Simulation summary

HSE06 hybrid DFT gives In replacing Ir (In_Ir) in RuIrNi₂Al₄ (#166) (1/4 substitution) a mean density of states in a window of roughly ±0.4 eV centred on E_F of 0.383 states/eV per atom.
DFT (PBEsol) gives a neutral O interstitial in YScAuAg (F-43m) (32-atom cell, from the pure elements) (remark: doubtful: a label or description may not fit the structure that was computed) a defect formation enthalpy ΔH_f of -3.8 eV.
DFT-LDA predicts that a neutral Co-site vacancy (V_Co) in Ru₂CoNi₃Al₆ (#156) (48 atoms/cell) has a mean density of states in a window of roughly ±0.4 eV centred on E_F of 0.489 states/eV per atom.
r2SCAN+rVV10 predicts that the (110) face of Pb₄SnTe₅ (#139) (9.6-Å-thick slab) has a calculated lowest direct band-gap energy E_dir of 0.840 eV. Measurements on Pb0.8Sn0.2Te (alloy, Fm-3m) find a band gap of 0.21 eV (300 K, p-type, electrolyte contact, near-surface region, capacitance-voltage extrapolation).
PET-MAD-S 1.6 (machine-learned potential) predicts that CsRbBr₂F₂ (#63) has an isotropic shear modulus μ (Hill approximation) of 8.32 GPa, a Young's modulus (Voigt–Reuss–Hill average) of 22.08 GPa, a highest Γ-point phonon frequency of the simulation cell of 292.0 cm-1, a ΔE_mix vs. I4/mmm RbBrF and I4/mmm CsBrF of 8.742 meV per atom, a VRH Poisson's ratio of 0.326 and a polycrystalline longitudinal sound velocity of 2.853 km/s.
HSE06 hybrid DFT predicts that Sn₂ZrF₈ (#12) (remark: doubtful) has an average electron effective mass of 1.03 m_0.
N12-SX gives a (110) film of K2Li2SnTe4 (about 9 Å thick (on the ordered crystal's own axes), with Se for the outermost Te) a calculated energy gap of 2.3 eV.
r2SCAN+D3(BJ) predicts that MgBi₂Te₄ (#166) (remark: doubtful) has an average electron effective mass of 0.16 m_0.
HSE06 hybrid DFT predicts that the (112̄0) face of Ac₂S₂Te (#164) (7.3-Å-thick slab) has an EA of 2.2 eV.
DFT-LDA gives In replacing Ga (In_Ga) in YRhGa (#62) (1/8 substitution) a mean density of states in a window of roughly ±0.4 eV centred on E_F of 0.595 states/eV per atom.
r2SCAN+SOC gives W₂MoGe₂Si₄ (#107) a mean density of states in a window of roughly ±0.2 eV centred on E_F of 0.088 states/eV per atom.
r2SCAN meta-GGA gives a neutral N-site vacancy (V_N) (site 1 of 7) in Al₈N₇P (#8) (32 atoms/cell) a mean outward NN displacement Δr around the defect of -0.014 Å and a displacement d_max of the most displaced host atom of 0.128 Å.